F12LiTl2V3 (R-3m) by r2SCAN+U -> magnetic moment at the V site 1.51 μ_B
V4O5F7 (P1) by r2SCAN+U -> single-crystal elastic constant C24 13.3 GPa, single-crystal elastic constant C25 0.7 GPa, single-crystal elastic constant C26 1.4 GPa, single-crystal elastic constant C34 -0.5 GPa, single-crystal elastic constant C35 0.7 GPa, single-crystal elastic constant C36 -0.7 GPa
Ta2Pd (P4/nmm) by r2SCAN -> unscreened Drude plasma energy 5.15 eV, lowest bare plasma energy over all polarisations 3.98 eV, ħω of the lowest plasmon 20.57 eV, solar absorptance α_s (opaque) 41 %, VLT (10 nm film) 18 %, spectral width of the indefinite-permittivity range 0.00 eV
CoLi4O6Po (C2) by HSE06 -> magnitude of the largest Co magnetic moment within atomic spheres 2.63 μ_B
Cl12Cs4InSb (P4/mmm) by r2SCAN+rVV10 -> d_NN(Sb–Cl) 2.39 Å, d_NN(In–Cl) 2.53 Å, d_NN(Cs–Cl) 3.49 Å
PaIBr6 (C2/m) by r2SCAN+rVV10 -> Pa 6d PDOS per atom integrated over occupied states 2.6, Pa 5f PDOS per atom integrated over occupied states 1.6, DOS-weighted average of E − E_VBM over occupied Pa 5f states -1.19 eV, I 5p PDOS per atom integrated over occupied states 4.8, DOS-weighted average of E − E_VBM over occupied I 5p states -1.07 eV, Br 4p PDOS per atom integrated over occupied states 5.1
AsF6Na3 (P21/c) by r2SCAN -> electron effective mass at 7° from the c axis 1.5 m_e, effective mass of electrons along the crystallographic b axis 1.9 m_e, effective mass of electrons at an angle of 7° to the normal of the (100) plane 2.2 m_e
CrCuO8P2 (P21/m) by r2SCAN+U -> maximum sphere-projected spin moment 1.86 μ_B
Tl2NiFeF6 (I4/mmm) by r2SCAN+U -> net magnetization 0.2 μB per atom
Li3FeH7 (Cm) by r2SCAN shifted to the HSE06 gap -> index of refraction at 589 nm for light polarized perpendicular to the ab-plane 1.94, b-axis refractive index at 589 nm 2.03, refractive index n_a at 589 nm 2.03
Hf4AgAu (P4/mmm) by r2SCAN -> d_NN(Hf–Au) 2.97 Å, d_NN(Hf–Ag) 3.00 Å
I6SbSrTl (P312) by r2SCAN+rVV10 -> d_NN(Sb–I) 3.03 Å, d_NN(Sr–I) 3.26 Å, d_NN(Tl–I) 3.43 Å